Simulation summary

We ran r2SCAN with HSE06 band edges on a Sb dopant on an Al site in MgAl2O4 spinel (remark: a charge may not be stable) and found that its lowest thermodynamically stable charge state is -4 e.